{"formula": "a-HfO2 with an OH site density of 6.7 sites/nm²", "case": "reaction O-H* + ZrCp(NMe2)3 → O-Zr(C5H5)(NMe2)2* + HNMe2 (ZrCp(NMe2)3 = (cyclopentadienyl)tris(dimethylamido)zirconium) at a full inhibitor layer of (dimethylamino)trimethylsilane (bound by SiMe3(NMe2) + H* → SiC3H9* + C2H7N; 2.5 per nm²), less one molecule per cell,, 1.19 nm² supercell", "xc": "rev-vdW-DF2//r2SCAN+rVV10", "remark": "not checked against measurements; a higher saddle may lie on the way; an unconfirmed saddle; one patch of a glass that a learned potential made", "transition-state energy relative to the separated reactants [eV]": -0.19, "activation barrier from the adsorbed state [eV]": 0.80}
{"formula": "bare Cu(111)", "case": "reaction [C6H6N]* + RuCpEt(CO)2 → Et* + [C6H6N]Ru(C5H5)(CO)2 (RuCpEt(CO)2 = dicarbonyl(cyclopentadienyl)(ethyl)ruthenium) at a full inhibitor layer of aniline (bound by aniline → C6H6N* + ½ H2; 5.4 per nm²), 1.48 nm² cell", "xc": "optB88-vdW//r2SCAN+rVV10", "remark": "not checked against measurements; a surface atom is drawn up, over an unknown barrier; an inhibitor lifts off the surface, over an unknown barrier; from a constrained structure, not a true saddle", "transition-state energy relative to the separated reactants [eV]": 2.48, "activation barrier from the adsorbed state [eV]": 3.11}
{"formula": "bare W(110)", "case": "reaction ZrCp(NMe2)3 → C11H22N3Zr* + H* (by C-H scission; ZrCp(NMe2)3 = (cyclopentadienyl)tris(dimethylamido)zirconium) at a full inhibitor layer of (dimethylamino)trimethylsilane (bound by SiMe3(NMe2) → SiC5H14N* + ½ H2; 2.0 per nm²), 1.48 nm² cell", "xc": "r2SCAN+rVV10", "remark": "not checked against measurements", "transition-state energy relative to the separated reactants [eV]": 0.72, "activation barrier from the adsorbed state [eV]": 1.49, "ETS(inhibited) − ETS(uninhibited), each at its best site [eV]": 4.24}
{"formula": "Ru(0001) (clean surface)", "case": "reaction Mn(EtCp)2 → C14H17Mn* + H* (by C-H scission; Mn(EtCp)2 = bis(ethylcyclopentadienyl)manganese), 1.01 nm² supercell", "xc": "optB88-vdW//r2SCAN+rVV10", "remark": "r2SCAN+rVV10 missed its lab check on barriers; crowded by its periodic images; the gas's spin state is unsure", "transition-state energy relative to the separated reactants [eV]": -3.77}
{"formula": "bare TiN(100)", "case": "reaction Ru(EtCp)2 → C14H17Ru* + H* (by C-H scission, on the surface's metal atoms; Ru(EtCp)2 = bis(ethylcyclopentadienyl)ruthenium) at a full inhibitor layer of 1-octanethiol (bound by OctSH → C8H17S* + ½ H2; 5.6 per nm²), less one molecule per cell,, 1.78 nm² cell", "xc": "rev-vdW-DF2//r2SCAN+rVV10", "remark": "not checked against measurements; from a constrained structure, not a true saddle; the reference layer relaxed to a lower form", "transition-state energy relative to the separated reactants [eV]": 2.79, "activation barrier from the adsorbed state [eV]": 3.31, "ETS(inhibited) − ETS(uninhibited), each at its best site [eV]": 2.31}